First-principles data

* fluorinated m-HfO₂(1̄11) slab with F coverage of 18.3 nm⁻², one impact of a neutral 25 eV Kr atom, impinging normally, impact parameters 1.14 Å (F, 1.0 Å above the top) and 1.30 Å (Hf, 0.5 Å below the top), slab 0 K: r2SCAN molecular dynamics (remark: not checked against measurements; the total energy wasn't well conserved; one trajectory, not a mean) E_kin(reflected Kr) 3.39 eV, final-to-initial energy ratio of scattered Kr 13.6 %